First-principles data

* Ag6SbAsO8 (#195): HISS (remark: doubtful: the cell and its end members may not have kept one structure) excess enthalpy over a mechanical mixture of P-43n Ag3AsO4 and P-43n Ag3SbO4 4.893 meV/atom